DFT results

r2SCAN+U predicts that Cs<sub>3</sub>F<sub>9</sub>K<sub>2</sub>V (space group C2/m, No. 12) has an energy separation to the next valence band of the same spin of 0.59 eV and an absolute energy difference between the majority- and minority-spin VBMs of 0.63 eV.
r2SCAN gives Au<sub>4</sub>NiSc<sub>5</sub> (space group P4/mmm, No. 123) a bulk elastic modulus of 116 GPa.
r2SCAN predicts that Ba2AuZn4Al3 (space group P-4m2) has a small-sphere absorption in water over the 400–700 nm range of 20 μm²/μm³ and a small-sphere absorption in water over the 700–1350 nm range of 5.5 μm²/μm³.
r2SCAN gives Ga<sub>6</sub>MnSm<sub>2</sub> (space group Fm-3m, No. 225) a small-sphere absorption in water over the 400–700 nm range of 11 μm²/μm³ and a small-sphere absorption in water over the 700–1350 nm range of 5.0 μm²/μm³.